Simulation summary

[r²SCAN] (011) orthorhombic ZnIn2As2Se surface (Imm2, orthorhombic): surface energy = 0.65 J/m2
[r²SCAN] hexagonal BaMo3Te3 (P6_3/m, hexagonal): shear modulus = 30 GPa, Young's modulus = 75 GPa
[r²SCAN] Mg3Ir4Sn (Pmmm): bulk modulus = 174 GPa
[r2SCAN+rVV10] Ca3TeO6 (R-3): volume = 13.9 Å³/atom
[RPBE] P2S7 (P21/c), (010) surface: adsorption energy of H by RPBE = 0.83 eV
[r²SCAN] β-MoB2 (R-3m, rhombohedral): formation energy = -0.45 eV/atom [experiment: MoB2 (hexagonal, P6/mmm): formation enthalpy = -96.2 kJ/mol (298 K)]
[a hydrogen-like model (on r2SCAN's band mass)] cubic CuAl5Se8 (F-43m, cubic), As_Se defect (remark: a hydrogen-like estimate): defect's deepest level, from the nearer band edge = 0.08 eV, dopant acceptor level above the valence-band top = 0.08 eV
[r²SCAN] NbFeP (Pnma): magnetic moment = 0.00 μB/atom